Computed values

TaW3S8 (Pmm2), neutral S vacancy (V_S) (site 4 of 4), 24-atom cell, μi = μi(pure element) by PBE+D3(BJ) => ΔEf 3.67 eV
ordered SnS0.5Se1.5 (P3m1), neutral Se-on-Sn antisite (Se_Sn) (next to 6 Se), 24-atom cell, μi = μi(pure element) by LDA (remark: doubtful: it includes the strain energy of another functional's geometry) => ΔEf 1.45 eV
In3Ga2AlP6 (P3m1), neutral Ga vacancy (V_Ga) (site 1 of 2), 36-atom cell, μi = μi(pure element) by PET-OMat-S+D3(BJ) (machine-learned potential) => ΔEf 4.46 eV
Ti2Pt2GeSi (R3m), neutral Si vacancy, 24-atom cell, from the pure elements by r²SCAN => ΔEf 4.19 eV
zinc blende ZnS (F-43m), neutral H interstitial, 32-atom cell, Zn-rich by PET-OMat-S (machine-learned potential) => ΔEf 1.65 eV
ordered Mg0.5Zn0.5O (Cm), neutral O vacancy (V_O) (next to 1 Mg and 3 Zn), biaxially strained by -2% in the (10-10) plane, supercell of 32 atoms, pure-element chemical potentials by SCAN (remark: doubtful: it includes the strain energy of another functional's geometry) => ΔEf 4.83 eV
Pb3S2Se (P-3m1), neutral S vacancy (V_S) (site 2 of 2), 36-atom cell, μi = μi(pure element) by SevenNet-0 (machine-learned potential) => ΔEf 1.31 eV
ZrO2 (Pca21), neutral O vacancy (3-fold site), 24-atom cell, Zr-rich by LDA (remark: doubtful: it includes the strain energy of another functional's geometry) => ΔEf 1.01 eV
W2Mo2SSe7 (Pm), neutral Se vacancy (V_Se) (site 4 of 7), 24-atom cell, μi = μi(pure element) by r2SCAN+D3(BJ) => ΔEf 3.25 eV
SnPt2Se6 (P-3m1), neutral Se-on-Sn antisite (Se_Sn), 36-atom cell, μi = μi(pure element) by PBE+D3(BJ) => ΔEf 1.46 eV
SnGeSTe (R3m), neutral S-on-Te antisite (S_Te), 28-atom cell, μi = μi(pure element) by MACE-MPA-0 (machine-learned potential) => ΔEf -0.14 eV
PbGeCSi (R3m), neutral Si vacancy (V_Si), 28-atom cell, μi = μi(pure element) by SevenNet-0 (machine-learned potential) => ΔEf -0.07 eV